crystal; space group; case; functional; remark; surface energy γ [J/m^2]
Ru-Rh-Co compound Ru₃Rh₃Co₂; R3̄m; (112̄0) facet, film thickness 6.6 Å; PBEsol; -; 2.9
CdGaNO (110) surface; Pca2₁; film thickness 8.9 Å; HISS; doubtful: it includes the strain energy of another functional's geometry; 1.6
Mn-Co-Ga compound MnCo₅Ga₄; P4/mmm; (110) facet, film thickness 4.0 Å; HSE06; doubtful: it includes the strain energy of another functional's geometry; 1.0
indium aluminum arsenide (In₂AlAs₃); P3̄m1; (101̄0) facet, film thickness 6.8 Å; r²SCAN; doubtful: it includes the strain energy of another functional's geometry; 0.4
InAl₄N₂P₃ (112̄0) surface; R3m; film thickness 3.6 Å; SevenNet-l3i5 (machine-learned potential); -; 0.5
AgInSTe (010) surface; Cc; film thickness 4.3 Å; HSE06; -; 0.3
Ca-Rh-Zn compound CaRhZn; Pnma; (110) facet, film thickness 11.1 Å; PBEsol; -; 1.3
CuI₂Br (010) surface; P2₁/m; film thickness 11.9 Å; PBEsol; -; 0.4
ZnAlPS (112̄0) surface; R3m; film thickness 5.7 Å; PET-MAD-S 1.6+D3(BJ) (machine-learned potential); -; 1.0
Sc-Zn-Ga compound Sc₃Zn₂Ga; P3̄m1; (112̄0) facet, film thickness 9.3 Å; r²SCAN; -; 1.4
La-Y-Ag-Zn compound LaYAgZn; F4̄3m; (110) facet, film thickness 15.5 Å; LDA (VWN); doubtful: it includes the strain energy of another functional's geometry; 1.0
AgBSe₂ (110) surface; I4̄2d; film thickness 4.0 Å; PBEsol; -; 0.2